Calculated properties

C on O's site with added H near the interface of amorphous Al2O3 on β-Ga2O3(-201), 0.8 Å into the β-Ga2O3 from interface 1; DFT (r2SCAN) (remark: one site in one model; includes a wider rearrangement of the stack; the passivant doesn't stay bonded at the defect; not checked against measurements); binding energy (positive if bound) relative to a free H atom (charge +4 before and after) 1.68 eV; binding energy (positive if bound) relative to a free H atom (charge +3 before and after) 3.50 eV; binding energy (positive if bound) relative to a free H atom (charge +2 before and after) 2.77 eV
bare 4H-SiC(11-20), Cl atom (bonded to Hf; Cl-Hf 2.32 Å) of intact adsorbed HfCl4, coverage 0.93 per nm²; PBEsol ΔSCF on r2SCAN+rVV10 geometries (remark: its lab check passed, but had no case like this); core-level Cl 2p3/2 binding energy (from the vacuum level of the adsorbate-free surface, calibrated to one measured line) 204.76 eV
Bi diffusion along the coincidence interface of Cu(111) with Ru(0001), matched at 13:12 surface cells, rotated by 16.1°, Ru strained by -2.7% and -2.7%; DFT-PBEsol (remark: the same calculation in r2SCAN missed its lab check; an idealized interface); energy of the substitutional Bi above the most stable state of Bi there 0.00 eV; energy of the pair of substitutional Bi and a vacancy on Cu sites above the most stable state of Bi there 0.24 eV
reaction Mo(C₆H₆)(CO)₃* → Mo(cyclo[CCHCHCHCHCH])(CO)₃* + H* on the (110) surface of Mo precovered with 9.1 NH per square nanometre, surface cell area 1.75 nm²; rev-vdW-DF2 (remark: this method missed its lab check on clean surfaces' barriers; the layer rearranges into a lower form than its reference; the barrier may be too high, as the path starts above the reactants' lowest state; counts from the reactant's rearranged layer; the top may be too high, as its layer is in a higher form than the reactant's); activation barrier from the adsorbed reactant 1.53 eV
Nb (columbium), gold–vacancy pair moving on the niobium sublattice, path: the lowest for long-range travel; DFT-PBEsol (remark: this method makes the host too soft in shear; an unconfirmed saddle; this method missed its lab check); slope of the migration barrier with tensile biaxial strain in the (110) plane (minimum over orientations) -57 meV/%; slope of the migration barrier with tensile biaxial strain in the (110) plane (maximum over orientations) 48 meV/%; slope of the migration barrier with tensile strain under uniaxial stress along [100] -3 meV/%
amorphous HfO2 on amorphous Al2O3, Hf atom (bonded to 6 O at 2.07 to 2.26 Å and 1 Al at 3.10 Å; 2.1 Å from the defect's centre; 1.4 Å into the amorphous HfO2 from the interface) at an O vacancy (charge 0; 0.1 Å into the amorphous Al2O3 from the interface) in a stack; HSE06 ΔSCF (remark: atoms' shifts narrowly missed their lab check; one small model of the interface; a lower structure may be missing; the frozen core made Hf's shifts 21% too large in test molecules); core-level Hf 4f binding-energy shift (relative to the same atom without the defect) -0.45 eV
Zr in fcc Rh at the Σ = 11 symmetric tilt boundary, GB plane (113), rotation axis [11̄0], most favorable segregation site, 1 solute per 0.84 nm²; DFT (r2SCAN); shortest Zr-Rh distance from the solute 2.71 Å; Bader charge of the Zr solute 1.75 e; Voronoi volume of the Zr solute 15.1 Å³
a-In-Zn-O (cation ratio In:Zn = 1:2), In atom (with a share of the trapped electrons; neighbours O at 2.14, 2.16, 2.27 and 2.35 Å; nearest metal Zn at 2.67 Å; 1.74 Å from the defect) at an O vacancy (charge 0; the missing O was bonded to 2 In and 1 Zn; nearest metals Zn at 1.6 Å, In at 1.7 Å, In at 1.8 Å, In at 3.3 Å and Zn at 3.6 Å); r2SCAN ΔSCF (remark: not checked against measurements; a learned potential made the glass); core-level In 3d binding-energy shift (relative to its element's mean in the defect-free film) 0.01 eV
single Zn adatom at a square-microfacet (A-type) step on the Au(111) surface; transition-state theory on PBEsol with r2SCAN+rVV10's prefactor (remark: the same calculation in r2SCAN+rVV10 missed its lab check on barriers); rate per path of descending the step by a hop (25 °C) 1.5e+09 s⁻¹; rate per path of descending the step by a hop (100 °C) 6.8e+09 s⁻¹; rate per path of descending the step by a hop (250 °C) 3.7e+10 s⁻¹; rate per path of descending the step by a hop (400 °C) 9.5e+10 s⁻¹
low quartz (silicon(IV) oxide), complex formed by a silicon monovacancy and silicon-site phosphorus, net magnetization 1 μB (q = 0), 0 μB (q = -1), metastable geometry for q = 0; hybrid DFT (HSE06) (remark: such barriers missed their lab check, and real ones can be far lower); classical capture barrier from the configuration-coordinate curves (electron capture at charge 0) 1.91 eV; Marcus capture barrier (hole capture at charge -1) 0.06 eV
elementary step SiF₃N(CH₃)₂* → N(CH₃)₂* + SiF₃* on CoSi₂(110) with mixed Co/Si termination; harmonic transition-state theory on RPBE//rev-vdW-DF2 (remark: a lower path, on which other bonds change too, may exist); log10 of the backward rate constant in s⁻¹ (300 °C, per site at unit coverages) -1.5; log10 of the reaction probability per collision from the gas (300 °C) -17.8
Se on S's site beside a vacancy of S across the layer in free-standing monolayer 2H-WS₂; rev-vdW-DF2 (remark: such values missed their lab check); transition level above valence band (0/-1) 1.77 eV; transition level below conduction band (0/-1) 0.10 eV; transition level relative to the vacuum level (0/-1) -4.16 eV
an O vacancy holding one H in amorphous In-Sb oxide (In:Sb = 5:1), mean over sites, Fermi level at the conduction band minimum, against ½O2 and ½H2; DFT (r2SCAN) (remark: a learned potential made the glass; not checked against measurements; some of its traps are shallow in r2SCAN, and may ionise in a larger cell); formation energy (charge -1) 4.57 eV
2H-molybdenum(IV) telluride, molybdenum-site scandium; hybrid DFT (HSE06) (remark: not checked against measurements); zero phonon line (electron capture at charge 0) 0.80 eV; relaxation energy (electron capture at charge 0) 0.03 eV; emission peak if radiative (electron capture at charge 0) 0.77 eV; emission width at 300 K (electron capture at charge 0) 0.10 eV
reaction Ni(CH2CHCH2)(Cp)* → Ni(CH2CHCH2)* + (Cp)* on Al/Ni-terminated NiAl(110) precovered with 10.7 H per nm², surface cell area 0.94 nm²; rev-vdW-DF2 (remark: this method missed its lab check on clean surfaces' barriers; a lower path may have been missed; DFT didn't follow the whole path); activation barrier from the adsorbed reactant 0.88 eV; energy of the transition state relative to the gas-phase reactant 0.33 eV
aqueous species WO₂(C₉H₆NO)(OH)₂⁻, distorted octahedral, singlet, ligand bound by 1 phenolic O and 1 ring N; ligand, in any protonation state: 8-hydroxyquinolinate; ωB97M-V/SMD//B3LYP-D4 with no outer waters; HOMO energy -7.933 eV; LUMO energy (may be a diffuse state) 0.120 eV; continuum solvation energy -294.0 kJ/mol; dipole moment (about the center of mass) 15.27 D